{"compound": "Rb3Mg2SnBr9", "space_group": "P-3m1", "method": "HSE", "calculated bandgap energy [eV]": 3.09}
{"compound": "SrCaFe(PO4)2", "space_group": "P-1", "method": "r²SCAN+U", "calculated bandgap energy [eV]": 3.31}
{"compound": "RaSnTeO6", "space_group": "P312", "method": "HSE", "calculated bandgap energy [eV]": 4.35}
{"compound": "CdAl2GeO6", "space_group": "C2/c", "method": "HSE", "calculated bandgap energy [eV]": 4.05}
{"compound": "RbPdU2S4", "space_group": "Cmcm", "method": "HSE", "calculated bandgap energy [eV]": 0.00}
{"compound": "EuPuF6", "space_group": "R-3m", "method": "r²SCAN+U", "calculated bandgap energy [eV]": 0.00}
{"compound": "Na2HgGaF8", "space_group": "Cmmm", "method": "r²SCAN", "calculated bandgap energy [eV]": 0.78}
{"compound": "AgMn2InSe4", "space_group": "I-42m", "method": "HSE", "calculated bandgap energy [eV]": 2.16}
{"compound": "LiPdRhO4", "space_group": "Imma", "method": "HSE", "calculated bandgap energy [eV]": 1.59}
{"compound": "Zn3Fe2O7", "space_group": "Cmc21", "method": "r²SCAN+U", "calculated bandgap energy [eV]": 0.66}
{"compound": "sodium hexabromoplatinate(IV)", "space_group": "R-3", "method": "HSE", "calculated bandgap energy [eV]": 2.61}
{"compound": "Ba(N3)Cl", "space_group": "P21/m", "method": "HSE", "calculated bandgap energy [eV]": 5.36}